{"compound": "ordered PdSi2.5Ge0.5P2", "space_group": "P1, triclinic", "method": "hybrid DFT (HSE06)", "cell parameter a [Å]": 4.864, "b-axis lattice constant [Å]": 5.544, "lattice parameter c [Å]": 8.093, "D_calc [g/cm³]": 4.415, "average distance from each atom to its closest neighbor [Å]": 2.298, "minimum distance from Si to its nearest neighbors [Å]": 2.240}
{"compound": "Zr2TiCo3Cu6", "space_group": "Fmmm, orthorhombic", "system": "(001)-plane biaxial strain: +0.8%", "method": "DFT (r2SCAN)", "cell parameter a [Å]": 5.056, "b-axis lattice constant [Å]": 8.286, "lattice parameter c [Å]": 14.94, "D_calc [g/cm³]": 8.365, "average distance from each atom to its closest neighbor [Å]": 2.448, "minimum distance from Ti to its nearest neighbors [Å]": 2.395}